Simulation summary

Formula & Case & Method & Remark & Core-level Sn 3d5/2 binding-energy shift (relative to Sn bonded to 4 N in gaseous Sn(NMe2)4) [eV] & Final-state (screening) part of the Sn 3d5/2 shift (relative to Sn bonded to 4 N in gaseous Sn(NMe2)4) [eV] \\
\hline
silanol-terminated SiO$_{2}$ (α-cristobalite, (101) face) with 4.9 single ≡Si–OH sites per nm² & Sn atom (in C6H17N3Sn; bonded to 3 N, and to O of the surface) of the adsorbed product of the step O-Sn(NMe2)3* + H → O-Sn(NMe2)2(NMeCH2)* + H2 (earlier: Sn(NMe2)4 binds at O-H and loses NMe2 as HNMe2), 0.61 nm⁻² coverage & r2SCAN ΔSCF on r2SCAN+rVV10 geometries & not checked against measurements; the product may have lower forms; less sure, as electrons probably drifted into a level that the hole pulls down & 1.18 & -0.60 \\